DFT results

According to r2SCAN, the neutral N_i defect in Mo4V5 (space group I4/mmm, tetragonal) (cell size N_atoms = 27) has a density of states within about 0.4 eV of the Fermi level of 0.764 states/eV per atom. According to r²SCAN+SOC, the neutral V_F defect (site 2 of 3) in AgF5Fr (space group C2/m, monoclinic) (cell size N_atoms = 28) (remark: doubtful) has a density of states within about 0.4 eV of the Fermi level of 0.193 states/eV per atom. At the PBEsol level, the In_Ge defect in Ge3Nb2Zr3 (space group P6_3/mcm, hexagonal) (sublattice concentration 1/12) shows a density of states within about 0.4 eV of the Fermi level of 0.581 states/eV per atom. At the WC level, In5GaN5Sb (space group P3m1) shows a density of states within about 0.4 eV of the Fermi level of 0.113 states/eV per atom. At the r²SCAN+D3(BJ) level, the Bi_S defect (site 2 of 3) in MoS3SeV (space group Pmm2, orthorhombic) (sublattice concentration 1/12) shows a density of states within about 0.4 eV of the Fermi level of 0.500 states/eV per atom. According to rVV10, the neutral V_Te defect (next to 2 Ga) in BiGaSb2Te6 (space group P1, triclinic) (cell size N_atoms = 30) has a density of states within about 0.4 eV of the Fermi level of 0.219 states/eV per atom. According to r²SCAN+rVV10, the Zn_Mg defect in Ca2Mg3Pd (space group R-3m, rhombohedral) (8.33% Zn substitution) has a density of states within about 0.4 eV of the Fermi level of 0.582 states/eV per atom. At the PBEsol level, Mg2Cd2Hg4TeSe7 (space group I4mm) shows a density of states within about 0.4 eV of the Fermi level of 0.349 states/eV per atom. At the r2SCAN level, the neutral v_O defect (next to 2 Ga and 2 V) in Ga2O4V (space group Imma, orthorhombic) (cell size N_atoms = 28) shows a density of states within about 0.4 eV of the Fermi level of 0.174 states/eV per atom, a net spin moment of the cell of 0.000 μB and a largest spin moment on one atom of 2.216 μB. According to mBEEF, the I_Se defect (site 1 of 2) in Ge3Se4TeY8 (space group R-3m, rhombohedral) (sublattice concentration 1/8) has a density of states within about 0.4 eV of the Fermi level of 0.281 states/eV per atom. At the SG4 level, Ge5Sn (space group P-3m1, trigonal) (remark: doubtful) shows a density of states within about 0.4 eV of the Fermi level of 0.145 states/eV per atom. According to r2SCAN, Al2CLaMn2 (space group P4/mmm, tetragonal) (remark: doubtful: the cell may not be fully relaxed) has a density of states within about 0.4 eV of the Fermi level of 0.555 states/eV per atom, a spin polarisation near the Fermi level of 22.02 % and a largest spin moment on one atom of 2.473 μB. According to SOGGA, MoS2Se2V (space group P-6m2, hexagonal) has a density of states within about 0.4 eV of the Fermi level of 0.409 states/eV per atom, a spin polarisation near the Fermi level of -23.25 % and a largest spin moment on one atom of 0.757 μB. According to r²SCAN+SOC, TaNb7 (space group I4/mmm) has a density of states within about 0.4 eV of the Fermi level of 1.377 states/eV per atom. According to PBEsol, Ni substituting for Fe in Mn3FeAl4 (space group P4/mmm) (1 in 4) has a density of states within about 0.4 eV of the Fermi level of 0.719 states/eV per atom and a largest spin moment on one atom of 2.276 μB. At the PBEsol level, In substituting for Ge in BaNiGe (space group Pnma) (1 in 8) shows a density of states within about 0.4 eV of the Fermi level of 0.606 states/eV per atom. According to PBEsol, the neutral V_Ni defect (next to 4 Ga, 6 Ni and 2 Pt) in Ga2Ni5Pt (space group I4/mmm, tetragonal) (cell size N_atoms = 32) has a density of states within about 0.4 eV of the Fermi level of 1.019 states/eV per atom, a spin polarisation near the Fermi level of -24.11 %, a net spin moment of the cell of 5.056 μB and a largest spin moment on one atom of 0.364 μB. According to HSE06, the As_Sn defect in PPd6Sn2 (space group P31m, trigonal) (sublattice concentration 1/12) has a density of states within about 0.4 eV of the Fermi level of 0.214 states/eV per atom. At the r²SCAN+SOC level, Au3CuNi2Sn6 (space group P-31m, trigonal) shows a density of states within about 0.4 eV of the Fermi level of 0.390 states/eV per atom. At the HSE03 level, the Co_Pt defect (site 1 of 2) in PtRh2Y (space group C2/m, monoclinic) (sublattice concentration 1/9) shows a density of states within about 0.4 eV of the Fermi level of 0.525 states/eV per atom, a spin polarisation near the Fermi level of -1.70 %, a net spin moment of the cell of 1.548 μB and a largest spin moment on one atom of 2.178 μB. According to PBEsol, the neutral V_C defect (next to 4 Nb and 2 Ti) in C2N4Nb3Ti3 (space group Pm, monoclinic) (cell size N_atoms = 24) has a density of states within about 0.4 eV of the Fermi level of 0.402 states/eV per atom. At the PBEsol level, Ni6In2Sn3Sb (space group Pmm2) shows a density of states within about 0.4 eV of the Fermi level of 0.577 states/eV per atom, a shear modulus (Hill average) of 51.65 GPa, a Young's modulus (Hill average) of 136.3 GPa, a Poisson's ratio (Hill average) of 0.319, a longitudinal speed of sound in a polycrystal of 4.719 km/s and a transverse speed of sound in a polycrystal of 2.433 km/s. At the PBEsol level, Rh4ScSn7 (space group Immm, orthorhombic) (small pair separation) shows a density of states within about 0.4 eV of the Fermi level of 0.419 states/eV per atom and an interaction energy of the pair (negative for attraction) of 0.078 eV. According to PBEsol, a neutral Ru vacancy (next to 1 Al and 7 Ti) in Ti5Ru6Al (space group Immm) (24-atom cell) has a density of states within about 0.4 eV of the Fermi level of 0.490 states/eV per atom. According to HSEsol, the neutral Zn_C defect in AlC2Nb4Zn (space group P-6m2, hexagonal) (cell size N_atoms = 32) has a density of states within about 0.4 eV of the Fermi level of 0.355 states/eV per atom. At the HSE06 level, a two-dimensional crystal of Ni2Se3Te shows a density of states within about 0.4 eV of the Fermi level of 0.248 states/eV per atom. At the LDA level, CuGaMg3PdY3 (space group P-6, hexagonal) shows a density of states within about 0.4 eV of the Fermi level of 0.743 states/eV per atom. According to mBEEF, the Pb_Hf defect in HfN2Sc (space group P4/mmm, tetragonal) (sublattice concentration 1/8) has a density of states within about 0.4 eV of the Fermi level of 0.186 states/eV per atom. According to HSE06, Pt substituting for Ir in CaIrO4 (space group P21/c) (1 in 4) has a density of states within about 0.4 eV of the Fermi level of 0.122 states/eV per atom, a spin polarisation near the Fermi level of 79.01 %, a net spin moment of the cell of 3 μB and a largest spin moment on one atom of 1.163 μB. According to HSE06, the neutral Cu_Mo defect (next to 12 Al) in Al9CuMo2 (space group P312, trigonal) (cell size N_atoms = 36) has a density of states within about 0.4 eV of the Fermi level of 0.280 states/eV per atom. At the BEEF-vdW level, Ru4Rh3Co5 (space group P3m1) shows a density of states within about 0.4 eV of the Fermi level of 1.227 states/eV per atom, a spin polarisation near the Fermi level of -5.74 % and a largest spin moment on one atom of 1.774 μB. At the r2SCAN level, the Nb_Mo defect in MoZn4Zr (space group F-43m, cubic) (sublattice concentration 1/4) shows a density of states within about 0.4 eV of the Fermi level of 0.659 states/eV per atom.